DFT results

ZrTiCu intermetallic, (110)-cut slab, about 9 Å thick, with gold in place of the outermost copper by hybrid DFT (HSE06) (remark: doubtful) -> electron work function 3.9 eV
Sc₂NO (001) surface [C2/c], film thickness 6.7 Å by DFT-PBEsol -> electron work function 1.8 eV
MgSc₃In₂ intermetallic, (110)-cut slab, about 8 Å thick, with aluminum in place of the outermost indium by DFT-PBEsol -> electron work function 3.8 eV
LaYRuCu intermetallic, (110)-cut slab, about 7 Å thick, with nickel in place of the outermost copper by vdW-DF -> electron work function 2.6 eV
Ba6Mg2In [Fmmm], (100) surface, 9.1 Å film by r²SCAN+SOC -> electron work function 2.5 eV
Sc₄Ag₂InAl intermetallic [R3̄m], (101̄0) surface, film thickness 7.0 Å by DFT (LDA) -> electron work function 3.8 eV
V3W3Mo2 [Immm], (100) surface, 4.6 Å film by hybrid DFT (HSE06) -> electron work function 4.2 eV
CaLa4Te5 [I4/mmm], (100) surface, 9.0 Å film by hybrid DFT (HSE06) -> electron work function 2.8 eV